Computed values

Crystal; Symmetry; System; Method; Remark; Formation energy relative to the most stable O site in the extreme La-rich limit, where a native defect has zero formation energy [eV]; Formation energy relative to the most stable O site in the extreme Si-rich limit, where a native defect has zero formation energy [eV]; Relative formation energy of O (most stable site = 0) at chemical potentials midway between the two limits [eV]
LaSi2; I41/amd, #141; (O_i + V_La) complex; DFT (PBEsol); "not checked against measurements; probably only metastable against splitting into two defects"; 3.43; 0.36; 1.82